DFT results

Cs3NaNp2S6 (space group C2/m), 237Np Mössbauer spectrum by r2SCAN+rVV10 → δ$_{IS}$ (Np, rel. to NpAl$_{2}$) -3 mm/s
Pa$_{2}$NpO$_{6}$ (space group P$\bar{3}$m1), Mössbauer hyperfine parameters of 237Np by DFT (r2SCAN) → δ$_{IS}$ (Np, rel. to NpAl$_{2}$) 27 mm/s
Ra$_{2}$GdNpO$_{6}$ (space group Fm$\bar{3}$m), Mössbauer hyperfine parameters of 237Np by DFT (r2SCAN) → δ$_{IS}$ (Np, rel. to NpAl$_{2}$) -40 mm/s
CsNpI$_{4}$ (space group C2/c), Mössbauer hyperfine parameters of 237Np by DFT (r2SCAN) → δ$_{IS}$ (Np, rel. to NpAl$_{2}$) 28 mm/s
Ca2CdNpO6 (space group R3), 237Np Mössbauer spectrum by DFT (r2SCAN) → δ$_{IS}$ (Np, rel. to NpAl$_{2}$) -62 mm/s
K$_{4}$NpO$_{5}$ (space group P$\bar{1}$), Mössbauer hyperfine parameters of 237Np by DFT (r2SCAN) → δ$_{IS}$ (Np, rel. to NpAl$_{2}$) -56 mm/s
CsTl$_{2}$NpBr$_{8}$ (space group P2/m), Mössbauer hyperfine parameters of 237Np by DFT (r2SCAN) → δ$_{IS}$ (Np, rel. to NpAl$_{2}$) -2 mm/s
NaLiNpS$_{3}$ (space group P2$_{1}$/m), Mössbauer hyperfine parameters of 237Np by DFT (r2SCAN) → δ$_{IS}$ (Np, rel. to NpAl$_{2}$) -4 mm/s